Computed values

Task: estimate the transition-state theory on rev-vdW-DF2//r²SCAN+rVV10 result for the reaction Mo(CO)6 → Mo(CO)5* + CO at a full inhibitor layer of pivalic acid (bound by tBuCOOH + OH* → C5H9O2* + H2O; 2.8 per nm²), less one molecule per cell, on OH-terminated amorphous SiO2 (4.1 OH nm⁻²) (in-plane cell area 1.45 nm², pressure of the gas 10 Pa) (remark: not checked against measurements; one patch of a glass that a learned potential made; the slab has a lower form; with estimated vibrations).
Answer: log10 of the rate constant from the adsorbed state in s⁻¹ at 250 °C -0.6

Task: estimate the transition-state theory on HSE06-D3(BJ)//r²SCAN+rVV10 result for the reaction [C4H7O2]* + Ru(EtCp)2 → EtCp* + [C4H7O2]Ru(EtCp) (Ru(EtCp)2 = bis(ethylcyclopentadienyl)ruthenium) at a full inhibitor layer of butanoic acid (bound by nPrCOOH + NH2* → C4H7O2* + NH3; 4.3 per nm²), less one molecule per cell, on a-Si3N4 slab terminated by NH2 (4.3 nm⁻²) and NH (4.3 nm⁻²) (in-plane cell area 1.16 nm², pressure of the gas 10 Pa) (remark: not checked against measurements; from a constrained structure, not a true saddle; its edge-sharing tetrahedra may be unusually reactive; one patch of a glass that a learned potential made; the slab has a lower form; with estimated vibrations).
Answer: log10 of the rate constant from the adsorbed state in s⁻¹ at 250 °C -40.7

Task: estimate the transition-state theory on HSE06-D3(BJ)//r²SCAN+rVV10 result for the reaction O-H* + HfCp(NMe2)3 → O-Hf(C5H5)(NMe2)2* + HNMe2 (HfCp(NMe2)3 = (cyclopentadienyl)tris(dimethylamido)hafnium) at a full inhibitor layer of trimethoxy(propyl)silane (bound by Si(nPr)(OMe)3 + H* → SiC5H13O2* + CH4O; 2.5 per nm²) on amorphous HfO2 with 6.7 OH per nm² (1.19 nm² cell, gas at 10 Pa) (remark: not checked against measurements; from a constrained structure, not a true saddle; one patch of a glass that a learned potential made; with estimated vibrations).
Answer: log10 of the rate constant from the adsorbed state in s⁻¹ at 250 °C -32.9

Task: estimate the transition-state theory on optB88-vdW//r²SCAN+rVV10 result for the reaction BCl3 → BCl2* + Cl* on OH-terminated amorphous Al2O3 (7.2 OH nm⁻²) (in-plane cell area 1.11 nm², pressure of the gas 10 Pa) (remark: r2SCAN+rVV10 missed its lab check on sticking probabilities; includes a surface proton's move; one patch of a glass that a learned potential made; other bonds change too; the slab has a lower form).
Answer: log10 of the rate constant from the adsorbed state in s⁻¹ at 250 °C 8.8

Q: What does transition-state theory on rev-vdW-DF2//r²SCAN+rVV10 give for the reaction Ru(C6H6)(chd) → Ru(chd)* + C6H6* (Ru(C6H6)(chd) = (benzene)(1,3-cyclohexadiene)ruthenium) at a full inhibitor layer of bis(dimethylamino)dimethylsilane (bound by SiMe2(NMe2)2 → SiC6H17N2* + ½ H2; 1.9 per nm²) on bare Ru(0001) surface (in-plane cell area 1.57 nm², pressure of the gas 10 Pa) (remark: not checked against measurements; a higher saddle may lie on the way; an unconfirmed saddle; the inhibitors move aside, over an unknown barrier; with estimated vibrations)?
A: The log10 of the rate constant from the adsorbed state in s⁻¹ at 250 °C is 1.5.